Calculated properties

Bi₂O₂Se(101) slab (space group I4/mmm, #139), 3.7 Å thick film
functional: PBE
calculated lowest direct band-gap energy E_dir: 1.916 eV

rhombohedral graphite (C), two-dimensional crystal, 3-layer-thick film
functional: rev-vdW-DF2
cleavage energy Ecl: 0.38 J/m²

CaAl2PbSi (space group P3m1)
functional: revPBE
remark: doubtful: it includes the strain energy of another functional's geometry
enthalpy of formation: -0.13 eV/atom

Ta-Ni-Al compound TaNiAl₂ (space group I-4m2, #119), (100) surface, 7.5 Å thick film
functional: EAM (force field)
specific surface energy: 1.31 J/m²

HfZrSe2Te2 (space group Pm), sheet, 1 layer
functional: PBE+D3(BJ)
average distance from each atom to its closest neighbor: 2.737 Å
z_max − z_min of the atomic positions: 3.395 Å
a-axis length: 3.824 Å
unit cell dimension b: 6.614 Å

In3GaSb4 (space group P-43m)
functional: PBEsol
mean atomic volume: 33.1 Å^3/atom

hexagonal close-packed Ti(0001) slab, 18.6 Å thick film
functional: LDA
remark: doubtful: it includes the strain energy of another functional's geometry
specific surface energy: 2.17 J/m²
lab value: Ti (P63/mmc): mean surface energy 1.7 J/m²

SiGe (space group Pmma), (001) surface, 16.8 Å film, hydrogen-capped
functional: HSE06@PBE
calculated band gap Eg: 1.42 eV
lab value: Si0.5Ge0.5 (alloy, amorphous): optical gap 1.45 eV (film, hydrogenated a-Si,Ge:H, about 50 at.% Ge, glow discharge, Tauc plot)